DFT results

clean rutile TiO₂(110), surface Ti atom (bonded to 5 O, and to N of the adsorbate; 1.2 Å below the adsorbate-free surface's top heavy atom; one of 2 alike) beside reacted Hf(NMe2)4 (split into C6H18HfN3 (on O and Ti) and C2H6N (on Ti)), coverage = 0.87/nm2 | r²SCAN ΔSCF on r²SCAN+rVV10 geometries (remark: its lab check passed, but had no case like this; other products may be lower; less sure for a transition metal in a compound) | initial-state contribution to the Ti 2p3/2 core-level shift relative to the substrate peak 0.17 eV